Q: What does PBEsol on rescaled r2SCAN geometries give for Br bound to the Al vacancy in TiAlN₂ [I4₁/amd, No. 141] (remark: not checked against measurements; the small cell strains the interstitial, raising its energy; the lone vacancy reconstructs, with one Ti atom moved from its own site to a site of Al)?
A: The log₁₀(N_vac/N_host) for a trapped Br fraction of 0.5 at T = 100 °C is -32.6, the log₁₀(N_vac/N_host) for a trapped Br fraction of 0.5 at T = 400 °C is -17.9 and the log₁₀(N_vac/N_host) for a trapped Br fraction of 0.5 at T = 800 °C is -11.2.